{"formula": "CSb2Te2V6", "sg": "R-3m", "case": "(11-20) face", "xc": "GGA-PBEsol", "surface energy [J/m2]": 1.18}
{"formula": "FeMnZr", "sg": "P3m1", "xc": "r²SCAN", "calculated band gap [eV]": 0.00}
{"formula": "C5Mn12Ti12", "sg": "F-43m", "case": "non-spin-polarized", "xc": "r²SCAN", "volume [Å³/atom]": 12.0}
{"formula": "Y3NiHfN5", "sg": "R3m", "xc": "r²SCAN", "formation energy [eV/atom]": -1.35}
{"formula": "BiMo2O7", "sg": "P21/m", "xc": "r2SCAN+U+rVV10", "remark": "the magnetic order is undecided", "net magnetic moment [μB/atom]": 0.04}
{"formula": "Ir9Te2", "sg": "P-31m", "case": "non-spin-polarized", "xc": "r²SCAN", "formation energy [eV/atom]": 0.13}
{"formula": "Fe8O16Ti3", "sg": "P-1", "xc": "r2SCAN+U", "volume [Å³/atom]": 11.3}
{"formula": "boron subarsenide (B6As)", "xc": "r2SCAN+rVV10, harmonic", "lowest optical phonon at Γ (negative if imaginary) by r2SCAN [cm⁻¹]": 238, "highest phonon at Γ without the LO shift by r2SCAN [cm⁻¹]": 1026, "lowest phonon among the waves that double the cell (negative if imaginary) by r2SCAN [cm⁻¹]": 143, "most imaginary phonon (negative, or 0 if there is none) by r2SCAN [cm⁻¹]": 0, "top of the phonon spectrum by r2SCAN [cm⁻¹]": 1038, "mean phonon frequency by r2SCAN [cm⁻¹]": 653}